* AlBP2 [Pm], +1% uniaxial strain along [001], other dimensions held: DFT (PBE) mean NN distance 2.093 Å, shortest center-to-vertex distance in the B coordination polyhedron 1.975 Å, longest B bond length in the first coordination shell 2.221 Å
* PbSnS2 (lead tin sulfide), isolated sheet, +0.75% biaxial strain in its plane: DFT (PBE) mean NN distance 2.637 Å, vertical distance between the top and bottom atoms 2.809 Å, shortest center-to-vertex distance in the Sn coordination polyhedron 2.607 Å, longest Sn bond length in the first coordination shell 2.772 Å
* CuAl2-type Zr2Fe, +3.38% shear strain between [001] and [110]: r2SCAN meta-GGA mean NN distance 2.671 Å, shortest center-to-vertex distance in the Fe coordination polyhedron 2.657 Å, longest Fe bond length in the first coordination shell 2.875 Å
* K5NaS3 (potassium sodium sulfide) [P-62m], on the lattice of K5NaSe3: DFT (PBE) mean NN distance 3.052 Å, avg. 1NN shell distance (S site) 2.689 Å
* Pt2Si [P-62m], -4.5% biaxial strain in the (0001) plane, other dimensions held: DFT (PBEsol) mean NN distance 2.356 Å, shortest center-to-vertex distance in the Pt coordination polyhedron 2.297 Å, longest Pt bond length in the first coordination shell 2.788 Å
* SnS2 (tin sulfide) [I4/m], +1.5% uniaxial strain along [001], other dimensions held: DFT (PBEsol) mean NN distance 2.546 Å, shortest center-to-vertex distance in the S coordination polyhedron 2.530 Å, longest S bond length in the first coordination shell 2.617 Å
* Nb3Ti2N5 (niobium titanium nitride) [I4/mmm], on the lattice of Hf3Ti2N5: DFT (PBEsol) mean NN distance 2.172 Å, mean bond length between the Nb site and its 6 nearest neighbours 2.217 Å
* ordered Zr0.2Ti0.8N [R-3m], +1.6% biaxial strain in the (10-10) plane, other dimensions held: DFT (PBE) mean NN distance 2.159 Å, shortest center-to-vertex distance in the Zr coordination polyhedron 2.271 Å, longest Zr bond length in the first coordination shell 2.283 Å
* GeBiSbSe4, sheet: DFT (PBEsol) mean NN distance 2.777 Å, vertical distance between the top and bottom atoms 10.39 Å, lattice constant a 3.984 Å, avg. 1NN shell distance (Se site) 2.888 Å
* HfGeSiN4 [Cm], +2.4% biaxial strain in the (001) plane, other dimensions held: DFT (PBE) mean NN distance 1.865 Å, shortest center-to-vertex distance in the Hf coordination polyhedron 2.058 Å, longest Hf bond length in the first coordination shell 2.294 Å
* CsPbCl3 (cesium lead chloride) [I4/mcm], on the lattice of CsPbBr3: DFT (PBE) mean NN distance 3.180 Å, mean bond length between the Cl site and its 2 nearest neighbours 2.998 Å
* In2GaAsSb2 [Imm2], +3.6% biaxial strain in the (010) plane, other dimensions held: r2SCAN meta-GGA mean NN distance 2.686 Å, shortest center-to-vertex distance in the In coordination polyhedron 2.697 Å, longest In bond length in the first coordination shell 2.886 Å
* Cs2SiP2 [Ibam], -1.5% uniaxial strain along [010], other dimensions held: DFT (PBEsol) mean NN distance 2.745 Å, shortest center-to-vertex distance in the Si coordination polyhedron 2.278 Å, longest Si bond length in the first coordination shell 2.278 Å
* SnGeSe2 [Pmn21], +1.6% biaxial strain in the (010) plane, other dimensions held: rev-vdW-DF2 mean NN distance 2.685 Å, shortest center-to-vertex distance in the Ge coordination polyhedron 2.583 Å, longest Ge bond length in the first coordination shell 2.655 Å
* TiNb3C2N2 [R3m], +3% uniaxial strain along [11-20], other dimensions held: DFT (PBEsol) mean NN distance 2.171 Å, shortest center-to-vertex distance in the N coordination polyhedron 2.186 Å, longest N bond length in the first coordination shell 2.281 Å
* VSn3S6Se2 [P2/m], +1.6% biaxial strain in the (001) plane, other dimensions held: PBE+D3(BJ) mean NN distance 2.537 Å, shortest center-to-vertex distance in the V coordination polyhedron 2.436 Å, longest V bond length in the first coordination shell 2.508 Å
* ordered Mg0.25Zn0.75S [P3m1], -3.6% uniaxial strain along [0001], other dimensions held: DFT (PBEsol) mean NN distance 2.303 Å, shortest center-to-vertex distance in the Mg coordination polyhedron 2.359 Å, longest Mg bond length in the first coordination shell 2.400 Å
* TiWNbC2 (titanium tungsten niobium carbide) [R3m], on the lattice of TiWMoC2: r2SCAN meta-GGA mean NN distance 2.118 Å, mean bond length between the Nb site and its 6 nearest neighbours 2.211 Å
* ordered GaSe0.5S0.5, isolated sheet: DFT (PBE) mean NN distance 2.428 Å, vertical distance between the top and bottom atoms 4.729 Å, lattice constant a 3.720 Å, mean bond length between the Ga site and its 4 nearest neighbours 2.439 Å
* GeSe, isolated sheet, +1.6% uniaxial strain in its plane, at right angles to a shortest lattice vector, other dimensions held: DFT (PBE) mean NN distance 2.567 Å, vertical distance between the top and bottom atoms 1.434 Å, shortest center-to-vertex distance in the Se coordination polyhedron 2.567 Å, longest Se bond length in the first coordination shell 2.582 Å
* ordered AlP0.5As0.5 [P-4m2], +1.5% shear strain between [100] and [001]: DFT (PBE) mean NN distance 2.412 Å, shortest center-to-vertex distance in the As coordination polyhedron 2.455 Å, longest As bond length in the first coordination shell 2.470 Å
* Nb4TaVC2N4 [Cm], +2% uniaxial strain along [100], other dimensions held: r2SCAN meta-GGA mean NN distance 2.216 Å, shortest center-to-vertex distance in the Ta coordination polyhedron 2.220 Å, longest Ta bond length in the first coordination shell 2.230 Å
* V-Mn-Zn compound VMnZn6 [P4/mmm], -2.4% biaxial strain in the (001) plane, other dimensions held: DFT (PBEsol) mean NN distance 2.590 Å, shortest center-to-vertex distance in the Mn coordination polyhedron 2.586 Å, longest Mn bond length in the first coordination shell 2.603 Å
* HfZrCN [P2_1/m], +2.25% shear strain between [100] and [010]: DFT (PBEsol) mean NN distance 2.266 Å, shortest center-to-vertex distance in the N coordination polyhedron 2.257 Å, longest N bond length in the first coordination shell 2.340 Å
* Y2Sc5N7 [Immm], +1.5% shear strain between [010] and [001]: DFT (PBEsol) mean NN distance 2.254 Å, shortest center-to-vertex distance in the Sc coordination polyhedron 2.218 Å, longest Sc bond length in the first coordination shell 2.325 Å
* TiO2 [P3121], on the lattice of SnO2: DFT (PBEsol) mean NN distance 1.803 Å, mean bond length between the Ti site and its 4 nearest neighbours 1.809 Å
* Sr2ZrRuO6 (strontium zirconium ruthenium oxide) [P4/mmm], -1.5% uniaxial strain along [001], other dimensions held: DFT (PBEsol) mean NN distance 2.137 Å, shortest center-to-vertex distance in the Ru coordination polyhedron 1.968 Å, longest Ru bond length in the first coordination shell 1.968 Å
* Ga2Se2Te, isolated sheet: r2SCAN meta-GGA mean NN distance 2.624 Å, vertical distance between the top and bottom atoms 6.266 Å, lattice constant a 3.783 Å, mean bond length between the Ga site and its 6 nearest neighbours 2.694 Å
* Al3PSb2 [P3m1], on the lattice of Al3AsSb2: DFT (PBEsol) mean NN distance 2.550 Å, mean bond length between the P site and its 4 nearest neighbours 2.499 Å
* Sr2RuTaO6 (strontium ruthenium tantalum oxide) [P4/mmm], +2.25% uniaxial strain along [110], other dimensions held: DFT (PBEsol) mean NN distance 2.119 Å, shortest center-to-vertex distance in the Sr coordination polyhedron 2.667 Å, longest Sr bond length in the first coordination shell 2.977 Å
* Ti-Au compound TiAu [Pm-3m], on the lattice of TiFe: DFT (PBEsol) mean NN distance 2.522 Å, mean bond length between the Au site and its 8 nearest neighbours 2.522 Å
* Ti2N2O [Cmc2_1], -4.5% uniaxial strain along [100], other dimensions held: DFT (PBE) mean NN distance 1.841 Å, shortest center-to-vertex distance in the N coordination polyhedron 1.896 Å, longest N bond length in the first coordination shell 1.911 Å